DFT results

double perovskite Sr2NdBiO6, temp. 300 K by r2SCAN → ω at 50% κ_ph accumulation 48 cm^-1, ω at 90% κ_ph accumulation 162 cm^-1
orthorhombic CaZnOS (space group No. 36) by r2SCAN → maximum polar LO phonon wavenumber 613 cm^-1
monoclinic Te2O5 (space group No. 4) by r2SCAN → largest component of the Pockels tensor 7.44 pm/V, (n³r)_max 71.7 pm/V, maximum electro-optic figure of merit n³r/ε (ε along the field) 4.36 pm/V
Ba3Pb2(BO3)3Br (space group C2221) by r2SCAN → maximum longitudinal piezoelectric coefficient e_33* 0.05 C/m², longitudinal d_max 0.8 pC/N, largest shear piezoelectric modulus d 6.4 pC/N, absolute value of the hydrostatic piezoelectric modulus d_h 0.0 pC/N, largest longitudinal open-circuit electric field per unit uniaxial stress 5.7 mV m/N, max. coupling kt² 0.0 %
hexagonal Ba3GaN3 (space group No. 176), temp. 600 K by r2SCAN → median mean free path of heat-carrying phonons 11 nm, median group speed of heat-conducting phonon modes 1.9 km s⁻¹, median lifetime of heat-carrying phonons 5.7 ps
rhombohedral CdAlSbTe (space group No. 160) by r2SCAN with spin–orbit coupling → undoped a-axis Seebeck coefficient at 900 K -414 uV/K, undoped c-axis Seebeck coefficient at 900 K -441 uV/K
monoclinic RhBr3 (space group No. 12), temp. 300 K by r2SCAN+rVV10 → median group speed of heat-carrying modes in the direction of poorest heat conduction 1.1 km s⁻¹, τ_median of heat carriers along the axis of smallest κ 37 ps
tetragonal BaSm2PtO5 (space group No. 127), temp. 600 K by r2SCAN → a-axis κ_ph within one 100 nm crystallite 1.6 W/m·K, grain-interior phonon thermal conductivity parallel to b at 100 nm grain size 1.6 W/m·K, c-axis lattice thermal conductivity of a single 100 nm grain 2.0 W/m·K